Calculations on amorphous Si72Zn28 oxide with r2SCAN with HSE06's shift (remark: a learned potential made the glass) yield a computed Tauc gap of 4.879 eV and a refractive index at 633 nm of 1.538.
Calculations on a-ZnO-Ga₂O₃-SnO₂ (20.7 mol% SnO₂ and 14.9 mol% Ga₂O₃, balance ZnO) with r2SCAN+rVV10 (remark: a learned potential made the glass) yield a harmonic heat capacity (500 K) of 0.536 J/(g K) and a harmonic heat capacity (600 K) of 0.552 J/(g K).
With r2SCAN+rVV10, we obtain for a-Se₆₄Si₃₁Te₅ (remark: a learned potential made the glass) a density of 3.363 g/cm³, a Young's modulus of 11.924 GPa, a mean coordination of 2.630, a mean bond length of 2.312 Å and a formation energy of -0.362 eV/atom.
With r2SCAN+rVV10, we obtain for amorphous Si67Zr17Al9Ca7 oxynitride with 28% N (remark: a learned potential made the glass) an electronic dielectric constant of 3.22 and a static dielectric constant of 8.87.
Calculations on a-Zn₀.₇₉In₀.₂₁O₁.₁₀₅ with r2SCAN+rVV10 (remark: a learned potential made the glass) yield a mean Born charge (In) of 3.14 e, a mean Born charge (O) of -2.10 e and a mean Born charge (Zn) of 2.10 e.
With r2SCAN with HSE06's shift, we obtain for amorphous Ge28As25Se26S21 (remark: a learned potential made the glass) a refractive index at 1550 nm of 2.935.
Calculations on a-Sn₀.₆₅In₀.₂₈Ga₀.₀₇O₁.₈₂₅ with r2SCAN+rVV10 (remark: a learned potential made the glass; this method failed its lab check; its conductivities tend to be low) yield a Allen-Feldman thermal conductivity (100 K) of 0.445 W/(m K), a Allen-Feldman thermal conductivity (150 K) of 0.590 W/(m K), a Allen-Feldman thermal conductivity (200 K) of 0.693 W/(m K), a Allen-Feldman thermal conductivity (250 K) of 0.765 W/(m K), a Allen-Feldman thermal conductivity (400 K) of 0.877 W/(m K) and a Allen-Feldman thermal conductivity (500 K) of 0.911 W/(m K).
With HSE06, we obtain for interstitial Al in amorphous Al3O3N (mean over sites) (remark: this method failed its lab check in oxides; a learned potential made the glass) an effective correlation energy U (charge +2) of -0.42 eV.
Calculations on a-In₅Se₉₅ with r2SCAN with HSE06's shift (remark: a learned potential made the glass; this method failed a lab check: Tauc gap, between like materials) yield a computed Tauc gap of 1.354 eV.
With r2SCAN+rVV10, we obtain for a-As₂₆Ge₃₄Te₄₀ (remark: a learned potential made the glass; this method failed its lab check; its conductivities tend to be low) a Allen-Feldman thermal conductivity at 300 K of 0.149 W/(m K) and a thermal diffusivity at 300 K of 0.113 mm²/s.
Calculations on amorphous Al59Si41 oxide with r2SCAN+rVV10 (remark: a learned potential made the glass) yield a harmonic heat capacity (100 K) of 0.246 J/(g K), a harmonic heat capacity (150 K) of 0.409 J/(g K), a harmonic heat capacity (200 K) of 0.551 J/(g K), a harmonic heat capacity (250 K) of 0.668 J/(g K), a harmonic heat capacity (300 K) of 0.765 J/(g K) and a harmonic heat capacity (400 K) of 0.905 J/(g K).
With HSE06, we obtain for substitutional germanium on the aluminum site in a-Al₀.₂₅Si₀.₁₂₅O₀.₆₂₅ (site-to-site average) (remark: this method missed its lab check; a learned potential made the glass; HSE06 spreads holes too much in silica) a vertical level above valence band (charge 0 to +1) of 1.26 eV, a vertical level below conduction band (charge 0 to +1) of 4.48 eV, a vertical level above valence band (charge 0 to -1) of 5.27 eV, a vertical level below conduction band (charge 0 to -1) of 0.46 eV, a vertical level above valence band (charge -1 to 0) of 1.20 eV and a vertical level below conduction band (charge -1 to 0) of 4.54 eV.
Calculations on a-Si₀.₇₇B₀.₁₂Zr₀.₁₁O₁.₉₄ with r2SCAN+rVV10 (remark: a learned potential made the glass) yield a mean Born charge (B) of 2.30 e, a mean Born charge (O) of -1.71 e, a mean Born charge (Si) of 3.33 e and a mean Born charge (Zr) of 4.31 e.
Calculations on amorphous W50B27Ta15Si8 with r²SCAN (remark: a learned potential made the glass; this method failed its lab check) yield a total thermal conductivity (100 K) of 1.76 W/(m K), a total thermal conductivity (150 K) of 2.49 W/(m K), a total thermal conductivity (200 K) of 3.19 W/(m K), a total thermal conductivity (250 K) of 3.88 W/(m K), a total thermal conductivity (400 K) of 5.96 W/(m K) and a total thermal conductivity (500 K) of 7.39 W/(m K).
With r2SCAN+rVV10, we obtain for a-In₀.₈₂W₀.₁₈O₁.₇₇ (remark: a learned potential made the glass) a mean Born charge (In) of 3.41 e, a mean Born charge (O) of -2.19 e and a mean Born charge (W) of 5.99 e.
Calculations on a-Ta₀.₈₃Hf₀.₁₇O₂.₄₁₅ with r2SCAN with HSE06's shift (remark: a learned potential made the glass) yield a computed Tauc gap of 4.707 eV and a refractive index at 633 nm of 2.115.
Calculations on a sodium interstitial in a-La₀.₂Al₀.₂O₀.₆ with HSE06 (remark: this method missed its lab check; a learned potential made the glass; only 2 of 6 sites gave a value) yield a standard deviation over sites of the vertical level above valence band (charge 0 to +1) of 0.03 eV.
With r2SCAN+rVV10, we obtain for amorphous In11Te89 (remark: a learned potential made the glass; this method failed its lab check; its conductivities tend to be low) a Allen-Feldman thermal conductivity (100 K) of 0.126 W/(m K), a Allen-Feldman thermal conductivity (150 K) of 0.130 W/(m K), a Allen-Feldman thermal conductivity (200 K) of 0.132 W/(m K), a Allen-Feldman thermal conductivity (250 K) of 0.133 W/(m K), a Allen-Feldman thermal conductivity (400 K) of 0.134 W/(m K) and a Allen-Feldman thermal conductivity (500 K) of 0.134 W/(m K).
Calculations on a-C₀.₃₁N₀.₂₈Si₀.₂₄H₀.₁₇ (2.571 g/cm3) with r2SCAN+rVV10 (remark: a learned potential made the glass) yield a pressure of 1.2 GPa.
Calculations on an amorphous solid of 5.0% Ga, 20.0% Ge, 75.0% Se by atoms with r2SCAN+rVV10 (remark: a learned potential made the glass; this method failed its lab check; its conductivities tend to be low) yield a Allen-Feldman thermal conductivity (600 K) of 0.145 W/(m K).
Calculations on amorphous Ge28Sb7Si6Te59 with r2SCAN+rVV10 (remark: a learned potential made the glass) yield a harmonic heat capacity (100 K) of 0.183 J/(g K), a harmonic heat capacity (150 K) of 0.207 J/(g K), a harmonic heat capacity (200 K) of 0.218 J/(g K), a harmonic heat capacity (250 K) of 0.224 J/(g K), a harmonic heat capacity (300 K) of 0.227 J/(g K) and a harmonic heat capacity (400 K) of 0.231 J/(g K).
With r2SCAN with HSE06's shift, we obtain for a-SiO₂-B₂O₃-K₂O (24.5 mol% B₂O₃ and 4.5 mol% K₂O, balance SiO₂) (remark: a learned potential made the glass) a computed Tauc gap of 7.879 eV and a refractive index at 633 nm of 1.455.
With r2SCAN+rVV10, we obtain for a-Ta₂O₅-TiO₂ (42.5 mol% TiO₂, balance Ta₂O₅) (remark: a learned potential made the glass) a harmonic heat capacity (500 K) of 0.402 J/(g K) and a harmonic heat capacity (600 K) of 0.417 J/(g K).
Calculations on substitutional sulfur on the oxygen site in a-Ta₀.₂₈₅₇O₀.₇₁₄₃ (site-to-site average) with HSE06 (remark: this method missed its lab check; a learned potential made the glass) yield a vertical level above valence band (charge +1 to 0) of 3.10 eV, a vertical level below conduction band (charge +1 to 0) of 1.78 eV, a vertical level above valence band (charge 0 to +1) of 0.74 eV, a vertical level below conduction band (charge 0 to +1) of 4.14 eV, a vertical level above valence band (charge -1 to 0) of 3.60 eV and a vertical level below conduction band (charge -1 to 0) of 1.30 eV.
With r2SCAN+rVV10, we obtain for a-Hf₀.₅₆Zr₀.₃₉Ti₀.₀₅O₂ (remark: a learned potential made the glass; this method failed its lab check; its conductivities tend to be low) a Allen-Feldman thermal conductivity at 300 K of 0.890 W/(m K) and a thermal diffusivity at 300 K of 0.351 mm²/s.
With HSE06, we obtain for interstitial Au in amorphous Si2N2O (mean over sites) (remark: this method failed its lab check in oxides; a learned potential made the glass) an effective correlation energy U (charge 0) of -0.24 eV.
With r2SCAN+rVV10, we obtain for a-ZnO-SnO₂-In₂O₃-WO₃ (34.4 mol% SnO₂, 14.4 mol% WO₃ and 11.1 mol% In₂O₃, balance ZnO) (remark: a learned potential made the glass) a density of 6.53 g/cm³.
With r²SCAN, we obtain for amorphous Ni55Ir18P18Ta9 (remark: a learned potential made the glass) a density of 12.0 g/cm³.
With r2SCAN with HSE06's shift, we obtain for a-SnO₂-HfO₂-ZnO (28 mol% HfO₂ and 7 mol% ZnO, balance SnO₂) (remark: a learned potential made the glass) a computed Tauc gap of 3.115 eV and a refractive index at 633 nm of 2.051.
With r2SCAN+rVV10, we obtain for amorphous Ag21Te79 (remark: a learned potential made the glass) a density of 6.54 g/cm³.
With r2SCAN+rVV10, we obtain for amorphous Si70B30 oxide (remark: a learned potential made the glass) a longitudinal speed of sound of 5.26 km/s and a transverse speed of sound of 3.19 km/s.
With r2SCAN+rVV10, we obtain for amorphous Al₂O₃-doped SiO₂ (23.5 mol% Al₂O₃) (remark: a learned potential made the glass) a harmonic heat capacity (500 K) of 0.985 J/(g K) and a harmonic heat capacity (600 K) of 1.05 J/(g K).